Calculated properties

## interface-adjacent H interstitial in the Al2O3/GaN(0001) heterostructure, Al2O3/GaN(000-1) (N face) interface 2, 3.5 Å into the GaN, 1 N bonded at q = +1, 3 Ga bonded at q = -1
TASK results
remark: one site in one model; shallow levels aren't counted; its depth differs with its charge
preferred charge state in the p-type limit (Fermi level at the GaN VBM): 1 e
lowest-energy charge state with the Fermi level at the GaN CBM: -1 e

## N vacancy with added 2 H near the interface of SiO2 on GaN(1-100), 0.5 Å from interface 1 on the GaN side
HSE results
remark: one site in one model; shallow levels aren't counted; the passivant doesn't stay bonded at the defect; the defect moves or rebonds away from this site; includes a wider rearrangement of the stack
preferred charge state in the p-type limit (Fermi level at the GaN VBM): 3 e

## N vacancy near the pseudomorphic Al0.25Ga0.75N/GaN(0001) interface, 0.9-Å depth in GaN relative to interface 2, (000-1) (N-polar) GaN face adjoining Al0.25Ga0.75N, bonded to 1 Al plus 3 Ga atoms
HSE results
remark: one site in one model; shallow levels aren't counted
preferred charge state in the p-type limit (Fermi level at the GaN VBM): 3 e
lowest-energy charge state with the Fermi level at the GaN CBM: 0.00 e

## an N vacancy near the interface of Si3N4 on the polar faces of GaN, 1.4 Å into the amorphous Si3N4 from interface 2, the N face, (000-1), of GaN against Si3N4, at a site bonded to 3 Si
HSE results
remark: one site in one model; shallow levels aren't counted
preferred charge state in the p-type limit (Fermi level at the GaN VBM): 1 e
lowest-energy charge state with the Fermi level at the GaN CBM: -1 e